First-principles data

With LAK on r²SCAN geometries, we obtain for an O atom (bonded to 3 In and 1 Ga at 1.90 to 2.27 Å) in amorphous In-Ga-Zn oxide (In:Ga:Zn = 10:1:1) (defect-free, quenched sample 3) (remark: such values missed their lab check; a learned potential made the glass) a quadrupole coupling C_Q of ¹⁷O of -2.56 MHz.